At the PBEsol level, a neutral Y-site vacancy (V_Y) in ScYN₂ (P4/mmm, tetragonal) (supercell of 32 atoms) (remark: doubtful: the moment doesn't fit the electron count, so bands are partly filled on this k-mesh) shows a theoretical largest gap near EF of 0.337 eV and a theoretical HOMO-LUMO gap of 0.000 eV. According to HSE06, a nanosheet of ordered W₀.₅Mo₀.₅S₂ (biaxially strained in-plane by +2%) has an ionization potential of 6.2 eV. At the PBE level, the (110) surface of PtF₄ (Fdd2, orthorhombic) (6.8 Å thick) shows a γ_surf of 0.6 J/m². At the PBEsol level, GaScAl₂Mg₆O₁₂ (Pm, monoclinic) shows a volume of 11 Å3/atom. According to LDA, a nanosheet of BN (P-6m2, hexagonal) (1L) has a reciprocal of the direction-averaged inverse hole effective mass of 0.622 m0. At the HSE06 level, the (110) surface of tiemannite (HgSe) (8.9 Å thick) shows a theoretical electronic band gap of 1.3 eV. In the lab, bulk HgSe (F-43m) shows a band gap of 0.0 eV (zero-gap material). According to PBE, In₄AsPSb₂ (Pm, monoclinic) (remark: doubtful) has a polycrystalline shear modulus in the Voigt-Reuss-Hill approximation of 22.97 GPa, a Young's modulus (Voigt–Reuss–Hill average) of 58.62 GPa, a νH of 0.276, a Vickers hardness (empirical model) of 3.468 GPa, a vL (polycrystal) of 3.765 km s⁻¹ and a transverse acoustic velocity vT in polycrystalline form of 2.094 km s⁻¹. According to r2SCAN, the (11-20) surface of ordered InP₀.₅As₀.₅ (R3m, rhombohedral) (10.6 Å thick) has a theoretical electronic band gap of 1.2 eV. At the PET-MAD-S 1.6 (machine-learned potential) level, the (11-20) surface of Zr₂Hf₂N₃ (R3m, rhombohedral) (6.4 Å thick) shows a γ_surf of 2.4 J/m². According to SevenNet-0 (machine-learned potential), a substitutional Si impurity at the Ga site (Si_Ga) (4-fold site) in AlGaNAs (P3m1, trigonal) (on 1 of 8 sublattice sites) has a substitution energy E_sub of 0.0 eV. According to PBE, Zn substituting for Al in GaAlSb2 (P3m1) (25% Zn) has a length of lattice vector a of 4.379 Å, a unit cell dimension c of 7.213 Å, a doped-site bond distance d_avg, averaged over the 4 nearest neighbours of 2.646 Å and a ΔV/V (per-atom volumes) of -0.838 %. According to PBE+D3, Ga₁₃C₂ (R-3m, rhombohedral) (remark: doubtful) has a DOS within ~0.4 eV of EF of 0.245 states/eV per atom. At the PBEsol level, the (110) surface of zinc blende GaP (F-43m, cubic) (3.8 Å thick) shows an average nearest-neighbor distance of 2.282 Å, a film thickness measured between the outermost atomic centers of 2.332 Å and a shortest nearest-neighbor distance of 2.282 Å. According to PBE+D3(BJ), a substitutional Sb impurity at the Cd site (Sb_Cd) in CdCl₂ (R-3m, rhombohedral) (with 8.33% antimony) has a total spin magnetic moment of the cell of 1 μ_B and a maximum site-projected spin moment of 0.365 μ_B. According to r2SCAN, a substitutional B impurity at the C site (B_C) in LiC (Immm, orthorhombic) (on 1 of 16 sublattice sites) has a theoretical largest gap near EF of 1.625 eV and a theoretical HOMO-LUMO gap of 1.546 eV. At the SCAN level, neutral H in an interstitial position (Hᵢ) in Ge₃STe₂ (Cm, monoclinic) (relative to the pure elements, supercell of 24 atoms) (remark: doubtful: it includes the strain energy of another functional's geometry) shows a defect formation energy of 1.0 eV.